Within r2SCAN, chromium monosilicide [P2_1/c, no. 14] (uniaxial [100] strain of -2%) is found to have a maximum first-shell Si–neighbour separation r_max of 2.943 Å and an average transverse strain of 0.592 %.
Within r2SCAN, Sc5SiSeS3 [Cm, no. 8] (ε_biax = -3.6% in the (010) plane) is found to have a maximum first-shell Si–neighbour separation r_max of 2.688 Å and an out-of-plane strain ε_⊥ for the (010) orientation of 1.062 %.
Si2CN4 [Aea2, no. 41] (ε_biax = -4.5% in the (010) plane) was studied in HSE06, where its maximum first-shell Si–neighbour separation r_max equals 1.709 Å and its out-of-plane strain ε_⊥ for the (010) orientation equals 1.295 %.
Y3Sc2SiTe5 [C2/m, no. 12] (ε_biax = +1.6% in the (010) plane) was studied in r2SCAN, where its maximum first-shell Si–neighbour separation r_max equals 2.984 Å and its out-of-plane strain ε_⊥ for the (010) orientation equals -0.505 %.
Within r2SCAN, TiMo2TaSi4 [Pmm2] (-2.4% biaxial strain in the (100) plane) is found to have a maximum first-shell Si–neighbour separation r_max of 3.208 Å and an out-of-plane strain ε_⊥ for the (100) orientation of 2.732 %.
Ti4MoGeSi2 [Imm2, no. 44] (ε_biax = -1.2% in the (001) plane) was studied in r2SCAN, where its maximum first-shell Si–neighbour separation r_max equals 2.895 Å and its out-of-plane strain ε_⊥ for the (001) orientation equals 1.307 %.
SnGe2C3Si2 [P1, no. 1] (ε_biax = -2.4% in the (001) plane) was studied in HSE06, where its maximum first-shell Si–neighbour separation r_max equals 1.949 Å and its out-of-plane strain ε_⊥ for the (001) orientation equals 1.829 %.
Within r2SCAN, Si3Ge4 [C2/m, no. 12] (external pressure of 2 GPa) is found to have a maximum first-shell Si–neighbour separation r_max of 2.389 Å and a volumetric change of -2.271 %.
Within r2SCAN, Sr2Si3 [Cmcm, no. 63] (ε_biax = -1.2% in the (001) plane) is found to have a maximum first-shell Si–neighbour separation r_max of 2.419 Å and an out-of-plane strain ε_⊥ for the (001) orientation of 1.135 %.
Within HSE06+D3, GeH3BCl5NSi [P21/m] (at 3 GPa) is found to have a maximum first-shell Si–neighbour separation r_max of 1.698 Å and a volumetric change of -19.94 %.
Within r2SCAN, PbSiGe2 [Amm2] is found to have a maximum first-shell Si–neighbour separation r_max of 2.695 Å.
Within HSE06, Cu2CdSiTe4 [Ama2, no. 40] is found to have a maximum first-shell Si–neighbour separation r_max of 2.555 Å.
Within r2SCAN+rVV10, Sn3Si5C6Ge2 [P3m1, no. 156] (ε_biax = -0.8% in the (0001) plane) (remark: doubtful: a label or description may not fit the structure that was computed) is found to have a maximum first-shell Si–neighbour separation r_max of 1.985 Å.
Ge4SiC3 [Pmm2] (at 8 GPa) was studied in r2SCAN+rVV10, where its maximum first-shell Si–neighbour separation r_max equals 1.921 Å and its volumetric change equals -16.65 %.
Sr4Sn3Si [Pmm2, no. 25] (uniaxial [001] strain of +3%) was studied in r2SCAN, where its maximum first-shell Si–neighbour separation r_max equals 2.783 Å and its average transverse strain equals -0.551 %.
Within r2SCAN, CoPdNi2Si4 [Pm, no. 6] (ε_biax = -3% in the (001) plane) is found to have a maximum first-shell Si–neighbour separation r_max of 2.666 Å and an out-of-plane strain ε_⊥ for the (001) orientation of 2.887 %.